{"formula": "Y2PtTe", "sg": "R3m", "xc": "PET-OMat-S (machine-learned potential)", "incompressibility [GPa]": 64}
{"formula": "ordered Ge0.25Si0.75", "sg": "Pmma", "case": "uniaxially strained by +2% along [100]", "xc": "r2SCAN", "longest Si bond length in the first coordination shell [Å]": 2.392, "mean strain normal to the load axis [%]": -0.396}
{"formula": "AgCuIn2Te4", "sg": "I-42m", "case": "(001)-plane biaxial strain: +2%, cell clamped out of plane", "xc": "PET-OMat-S (machine-learned potential)", "lowest Γ-point phonon frequency excluding acoustic modes (imaginary reported as negative) [cm⁻¹]": 40.00}
{"formula": "Ga4Sb3P", "sg": "P-43m", "case": "-3% uniaxial strain along [111]", "xc": "HSE06", "computed bandgap energy [eV]": 0.4}
{"formula": "Al6P5As", "sg": "P-4m2", "case": "uniaxially strained by -0.8% along [001]", "xc": "r2SCAN", "strain energy per atom [meV atom⁻¹]": 0.379, "tension-positive uniaxial stress [GPa]": -0.718}
{"formula": "CsLaIn2I6", "sg": "R3", "case": "+1.6% equibiaxial strain in (0001)", "xc": "r2SCAN", "lowest Γ-point phonon frequency excluding acoustic modes (imaginary reported as negative) [cm⁻¹]": 20.62, "average electronic part of the relative permittivity": 3.977, "directionally averaged long-wavelength refractive index": 1.994}
{"formula": "Ni2Au", "sg": "Fd-3m", "xc": "EAM (force field)", "cell volume per atom [Å^3/atom]": 13}
{"formula": "ScTe", "sg": "P63/mmc", "case": "at 4.5 GPa", "xc": "HSE06", "remark": "without LO-TO splitting", "highest optical phonon frequency at Γ [cm⁻¹]": 251}
{"formula": "TiTaSb", "sg": "I4/mmm", "xc": "PET-MAD-S 1.6 (machine-learned potential)", "remark": "without LO-TO splitting", "highest optical phonon frequency at Γ [cm⁻¹]": 237}
{"formula": "TiZn2", "sg": "P-3m1", "xc": "r2SCAN", "ρ × λ parallel to the c axis [10⁻¹⁶ Ω m²]": 21.88}
{"formula": "TiGeSi2O8", "sg": "Immm", "case": "-1.6% biaxial strain in the (001) plane", "xc": "r2SCAN+D3(BJ)", "lowest Γ-point phonon frequency excluding acoustic modes (imaginary reported as negative) [cm⁻¹]": 120.3, "average electronic part of the relative permittivity": 4.308, "directionally averaged long-wavelength refractive index": 2.076}
{"formula": "BeCd2Se3", "sg": "Cc", "xc": "TASK", "electron effective mass [m_e]": 0.19}
{"formula": "ordered In0.8Al0.2Sb0.6P0.4", "sg": "Cm", "case": "+0.5% equibiaxial strain in (001)", "xc": "HSE06", "computed E_g (direct) [eV]": 0.719}
{"formula": "Ca2CN2Cl2", "sg": "C2/m", "xc": "PET-OMAD-S (machine-learned potential)", "lowest Γ-point phonon frequency excluding acoustic modes (imaginary reported as negative) [cm⁻¹]": 121.8, "lattice thermal conductivity (κ_xx + κ_yy + κ_zz)/3 at 300 K [W m-1 K-1]": 4.153, "direction-averaged lattice contribution to the thermal conductivity at 300 K with every element isotopically pure [W m-1 K-1]": 4.215}
{"formula": "KCsLiVTe4", "sg": "I-4", "xc": "PET-MAD-S 1.6+D3(BJ) (machine-learned potential)", "formation energy [eV per atom]": -0.8}
{"formula": "InGa2Al3Sb6", "sg": "P3m1", "case": "-2% equibiaxial strain in (11-20)", "xc": "r2SCAN", "computed bandgap energy [eV]": 0.3}